| crystal | space group | system | method | remark | result |
|---|---|---|---|---|---|
| ZnBe₃Te₄ | P4̄3m | antisite Zn on the Te sublattice (Zn_Te) | r2SCAN with HSE06 band edges | - | no. of unpaired electrons for defect charge +2 0.00; no. of unpaired electrons for defect charge +1 1; no. of unpaired electrons for defect charge 0 0.00; no. of unpaired electrons for defect charge -1 1; no. of unpaired electrons for defect charge -2 0.00 |
| C11H10Cl2CuIN2S2 | P-1 | (1-10) surface, ending in H over HI, from the bulk band edges | HSE06 | - | ionization potential 5.16 eV |
| Y₂RhB₁₀(100) | Pbam | terminated by a half layer of B, with 2 B beneath | r²SCAN | - | work function 4.16 eV |
| Ta3Ge | P42/n | (110) surface, ending in Ta over Ta and TaGe | r²SCAN | - | surface formation energy 2.07 J/m² |
| ZrS₃ (zirconium trisulfide) | Cmcm | Cl replacing S (Cl_S), site 4c at 0 0.72 0.25 | HSE06 | - | donor level (1+/0) above Ev 1.69 eV; donor level (1+/0) below Ec 0.13 eV; acceptor level (0/1-) above Ev 1.82 eV; acceptor level (0/1-) below Ec 0.00 eV |
| ordered Hf₀.₅Zr₀.₅O₂ | Pc | Ga-Ta pair (Ga_Hf–Ta_Hf), an ordered alloy | r²SCAN | the host may rearrange around Ga_Hf–Ta_Hf(+2); the host may rearrange around Ga_Hf(+1) | binding energy of the complex (Ga_Hf• + Ta_Hf• → (Ga_Hf–Ta_Hf)••, positive = bound) 0.05 eV |
| sinoite (disilicon dinitride oxide) | - | P-H pair (P_Si–Hᵢ) | HSE06 | - | binding energy of the complex (P_Si• + Hᵢ′ → (P_Si–Hᵢ)×, positive = bound) 1.46 eV; binding energy of the complex (P_Si′ + Hᵢ′ → (P_Si–Hᵢ)′′, positive = bound) 0.33 eV |
| Ca2BiVO6 | Cmc21 | O vacancy, site 8b at 0.15 0.5 0.75 | r2SCAN with HSE06 band edges | further charges may be stable | full width at half maximum of the emission band at 300 K for hole capture at charge 0 0.55 eV |
| CaMgSi₂O₆ (calcium magnesium metasilicate) | C2/c | O vacancy (V_O), site 8f at 0.13 0.1 0.69, in the growth that favours it most | r2SCAN with HSE06 band edges | further charges may be stable | ΔHf (EF = E_VBM + Eg/2) 0.99 eV |
| CsHoCdTe₃ | Cmcm | F replacing Te (F_Te), site 8f at 0 0.38 0.54 | HSE06 | further charges may be stable; 4f levels left out | transition level (1+/1-) above Ev 1.41 eV; transition level (1+/1-) below Ec 0.78 eV |
| Mg(ClO₄)₂·2H₂O(001) | C2/m | O-terminated, with Cl beneath, from the bulk band edges | r2SCAN+rVV10 | - | electron affinity χ 2.90 eV |
| Ba3Al(BO3)3 | R-3 | Si on Al's site, site 3b at 0 0 0.5, in the growth that favours it most | r2SCAN with HSE06 band edges | - | formation energy at the VBM for charge state +1 -2.15 eV; formation energy at the VBM for charge state -1 8.92 eV |